DFT-r2SCAN predicts that a Zn atom (with a share of the trapped electrons; neighbours O at 1.90, 1.98 and 2.20 Å; nearest metal Ga at 2.51 Å; 1.75 Å from the defect) at an O vacancy (charge 0; the missing O was bonded to 1 Ga and 3 Zn; nearest metals Ga at 1.6 Å, Zn at 1.7 Å, Zn at 2.5 Å, Zn at 2.6 Å and Zn at 3.7 Å) in low-density amorphous structure of InGaZnO4 at 5.24 grams per cubic centimetre (remark: a learned potential made the glass) has a defect-induced increase in the s-electron population of the atom's sphere of 0.04.